Simulation summary

With PBE, we obtain for Ag2NiSn (Fm-3m, cubic) a volume of 17.3 Å^3/atom.
With PET-MAD-S 1.6 (machine-learned potential), we obtain for LiZrPt2 (Fm-3m, cubic) (at 2 GPa) a volume of 16.2 Å^3/atom.